DFT results

At the scalar-relativistic LDA level, an isolated pair of neutral Cu and Bi atoms (lowest electronic state found, head-on collision, by centre-of-mass energy) (remark: not checked against measurements) shows a minimum interatomic separation R_min in a collision at 300 eV of 0.912 Å, a minimum interatomic separation R_min in a collision at 1000 eV of 0.674 Å and a minimum interatomic separation R_min in a collision at 3000 eV of 0.4967 Å.

According to transition-state theory on rev-vdW-DF2//r2SCAN+rVV10, (cyclopentadienyl)tris(dimethylamido)hafnium adsorbed on a full inhibitor layer of iodoethane (bound by EtI → C2H5* + I*; 1.7 per nm²), less one molecule per cell, on amorphous HfO2 with 6.7 OH per nm² (1.19 nm² cell, gas at 10 Pa) (remark: not checked against measurements; one patch of a glass that a learned potential made; with estimated vibrations) has a log₁₀ of the equilibrium fractional surface coverage of the undissociated molecule at 250 °C, reactions excluded of -5.2.

At the r2SCAN meta-GGA level, the N_O substitution in the W(110)/amorphous SiO2/W(110) sandwich containing 1.8 extra O per nm² (9.2 Å from the electrode's outer plane at interface 1, in the amorphous SiO2, at a site bonded to 2 Si, 8.8×10¹³ per cm²) (remark: one site in one model; a lone defect's would differ; not checked against measurements) shows an E_f(E_F,electrode) relative to molecular N2 and molecular O2 of 4.47 eV.

At the r2SCAN on HSE06 geometries level, a pair made of C incorporated on the Si sublattice and an O vacancy defect in alpha-quartz silicon dioxide (charge +1, spin 1/2, about C1 symmetry, nucleus: C with 3 O at 1.27 to 1.28 Å, part of the defect, 3.67 Å from the atom with the most spin) (remark: this charge is never the stable one) shows an integrated spin magnetization in the atom's Voronoi volume of 0.022 electrons.

According to r2SCAN on r2SCAN+rVV10 geometries, a C atom (in C5H14AlO; bonded to H, O and 2 C) of reacted AlMe2(OiPr) (turned into C5H14AlO (with H from the slab, on O)) on TiN(111), with a full layer of O in the places of the next N, and H on one O in three (coverage 1.08 per nm²) (remark: an idealized termination; other products may be lower; the hole is probably overscreened in this small cell) has a final-state Bader charge of C, including the core-hole charge of -0.59 e and an extra electrons in the adsorbate's Bader volumes with the core hole relative to the ground state (overestimate of charge transfer) of 0.44.

At the r2SCAN-D4//ωB97X-D3(BJ) level, the gas-phase ion-pair formation e⁻ + ZnMe(OPh) → Zn(OPh)⁻ + CH3⁺ + e⁻ (remark: not checked against measurements) shows a thermodynamic threshold (T = 0 K) of 10.97 eV.

At the GGA-PBEsol level, vacancy-compensated Gd-doped Pca2₁ HfO2, Gd on 12.5% of cation sites and vacancies on 3.12% of O sites ((111) film at -2% biaxial strain, one quasi-random Hf28Gd4O62 cell, single domain, axis 1 the long one and 3 along the polarization as counted from fluorite) (remark: not checked against measurements) shows an effective thin-film piezoelectric coefficient d33,f (substrate-clamped, along the surface normal) of -2.40 pm/V.

According to r2SCAN+rVV10, wurtzite-type AlN with yttrium substituted on 16.7% of the cation sites ((0001) film at -2% biaxial strain, one quasi-random Al40Y8N48 cell) (remark: not checked against measurements) has an a lattice parameter of 3.159 Å and a c lattice parameter of 5.156 Å.

According to transition-state theory on optB88-vdW//r2SCAN+rVV10, tricarbonyl(2,3-dimethylbutadiene)ruthenium adsorbed on a full inhibitor layer of acetic acid (bound by AcOH + NH2* → C2H3O2* + NH3; 4.3 per nm²) on amorphous Si3N4 film surface with NH2 and NH site densities of 4.3 and 4.3 nm⁻², respectively (1.16 nm² cell) (remark: not checked against measurements; one patch of a glass that a learned potential made; the slab has a lower form; with estimated vibrations) has an Arrhenius parameter E_a of molecular desorption at 250 °C of 0.81 eV, a log10 of the molecular desorption rate constant in s⁻¹ at 150 °C of 8.8, a log10 of the molecular desorption rate constant in s⁻¹ at 250 °C of 10.6 and a log10 of the molecular desorption rate constant in s⁻¹ at 350 °C of 11.9.

At the ωB97X-D3(BJ) level, the gas-phase reaction MoCl5 + cyclo[OSiH2OSiH2OSiH2OSiH2] → Mo(OSiH2OSiH2OSiH2OSiH2Cl)Cl4 (second reactant: a molecular model of a siloxane ring of four Si; surface modeled: silica) shows a molybdenum–chlorine distance across the broken bond in the product of 5.94 Å, a BO_Mayer(Mo–Cl) of the broken bond in the product of 0.00, an interatomic distance R(Mo-O) of the newly created bond in the product of 1.77 Å, a product Mayer bond order for the newly created Mo–O bond of 1.12, an interatomic distance R(Si-Cl) of the newly created bond in the product of 2.06 Å and a product Mayer bond order for the newly created Si–Cl bond of 1.15.

According to HSE06-D3(BJ)//r2SCAN+rVV10, the reaction O-H* + CoCp(CO)2 → O-Co(CO)2* + CpH (CoCp(CO)2 = dicarbonyl(cyclopentadienyl)cobalt) on Cu2O(100) model of the Cu native oxide, with 5.6 bridging OH sites per nm² (1.43 nm² cell) (remark: not checked against measurements) has a reaction energy from the separated reactants to the adsorbed products of 0.71 eV and a ΔE_rxn (separated reactants → separated products, surface annealed) of 1.08 eV.

According to rev-vdW-DF2 with HSE06 band edges, Mn incorporated on the In sublattice in bixbyite indium(III) oxide (Ia-3) (on the 24d site with 6 O neighbours at a mean 2.19 Å, with the pure elements as reservoirs) (remark: a lower state may be missing; not checked against measurements) has a defect formation energy at mid-gap of -1.17 eV and a preferred defect charge q with the electron chemical potential at mid-gap of 1 e.

According to RPBE//rev-vdW-DF2, *SiH(CH3)3 → *Si(CH3)3 + *H over Ru(0001) (remark: it probably has a faster way to split; the saddle is mainly another motion than the bond's breaking) has an apparent activation energy relative to the gas-phase reactant of 0.35 eV.

According to TASK on r2SCAN geometries, heavily Si-doped ZnO (P6₃mc) at a doping level of 5.9×10²⁰ cm⁻³ (1.39% of Zn replaced) (periodic array of neutral dopants, at the undoped r2SCAN lattice, no spin-orbit coupling) (remark: not checked against measurements) has a dopant-induced VB edge shift (host-core reference) of -0.011 eV, a remaining spectral weight at the top of the valence band of 92 %, a percentage contribution of silicon to the valence band maximum (VBM) of 0.0 %, a CBM shift upon doping, with host-core alignment of -0.105 eV, a spectral weight retained by the conduction band edge of 98 % and a percentage contribution of silicon to the conduction band minimum (CBM) of 0.5 %.

According to PBEsol on r2SCAN geometries, Mo substituted at the Pd position in non-crystalline Pd80Si20 (mean over sites) (remark: not checked against measurements; a learned potential made the glass; the electronic state varies in some hops; only 2 sites gave a value; sites were chosen for an easy hop of the host's atom) has a migration barrier into a neighboring Pd vacancy of 0.34 eV.

At the LAK + Boltzmann transport with a constant relaxation time level, intermetallic MgZr2 (R-3m) (r2SCAN structure) (remark: the same calculation in r2SCAN missed its lab check on Hall coefficients for a constant mean free path; the mean Hall coefficient's sign depends on the scattering that is assumed; so anisotropic that a polycrystal's value can lie far from the mean) shows a normal Hall coefficient at 295 K (low field along a, negative for n-type conduction) of -6.83 ×10⁻¹⁰ m³/C, an ordinary weak-field Hall coefficient at 295 K with the field along the c axis (negative for electron-like carriers) of -5.12 ×10⁻¹⁰ m³/C and an orientationally averaged weak-field ordinary Hall coefficient at 295 K of -6.26 ×10⁻¹⁰ m³/C.

At the rev-vdW-DF2//r2SCAN+rVV10 level, H2 on an unpassivated Si(100) wafer surface, p(2×2) with buckled dimers (coverage 0.85 per nm², intact) (remark: the same calculation in r2SCAN+rVV10 missed its lab check) shows an E_ad (negative values indicate attraction to the surface) of -0.07 eV.

At the ωB97M(2)//PBE0-D3(BJ) level, the gas-phase reaction Al(CH3)2Cp → Al(CH2)Cp + CH4 (remark: the same calculation in ωB97M-V missed its lab check on main-group barriers) shows an enthalpy of activation at 298 K for a single step of 312.5 kJ/mol.

According to r2SCAN meta-GGA, polar orthorhombic (Pca21) ZrO2 with Gd on 6.25% of the cation sites and compensating vacancies on 1.56% of the O sites (clamped to the polar phase's (001) plane at -2% biaxial strain, in its own lowest orientation, one quasi-random Zr30Gd2O63 cell) (remark: not checked against measurements) has a shortest lattice parameter of the pseudocubic cell of 4.997 Å, a second-longest pseudocubic lattice parameter of 5.186 Å and a longest pseudocubic lattice constant of 5.321 Å.

According to LAK on r2SCAN geometries, a Zn atom (bonded to 4 O; 2.95 Å from the defect) at an O vacancy holding two H (charge +2; as one H on metal and a hydroxyl; the missing O was bonded to 3 In; nearest metals In at 2.1 Å, In at 2.2 Å, In at 2.9 Å, Zn at 3.5 Å and In at 3.6 Å) in non-crystalline In-Zn oxide of metal composition In:Zn = 1:5 (remark: such values missed their lab check; a learned potential made the glass) has a ⁶⁷Zn quadrupolar coupling constant C_Q of 33.3 MHz.

At the HISS level, an O dangling bond (backed by one Si) near the interface of SiO2 on Si0.5Ge0.5(001) strained to Si (5.5 Å into the amorphous SiO2 from interface 1) (remark: one site in one model; shallow levels aren't counted; a metastable neutral radical may be missing) shows a q (E_VBM ≤ E_F ≤ E_CBM, Si0.5Ge0.5) of -1 e.

At the HSE06 hybrid DFT level, zirconium nickel silicide (Zr2Ni3Si4) (Cmce) (r2SCAN structure, axes a < c < b) shows a mean Fermi velocity v_F of 5.33 ×10⁵ m/s.

According to ωB97M-V/SMD//B3LYP-D4, the aqueous cleavage of the Si-N bond of Si(NHSiH3)2(NH2)-NHSiH3 (a cluster model of silicon nitride) by HF2⁻ (3 further explicit waters, etchant at 1 mol/L, associative path) (remark: this method missed its lab check) has an electronic energy of the third intermediate (an adduct) with respect to the isolated reactants of -74.0 kJ/mol, a ΔE_elec of TS4 (Si–N cleavage) vs. separated reactants of -61.3 kJ/mol and a ΔE_elec of the product complex vs. separated reactants of -115.6 kJ/mol.

According to B2GP-PLYP-D3(BJ)//ωB97X-D3(BJ), neutral loss of OAc on electron ionization of gaseous GeCl3(OAc) (products: GeCl3⁺ + OAc + 2 e⁻) (remark: not checked against measurements) has a thermodynamic threshold (T = 0 K) of 12.25 eV.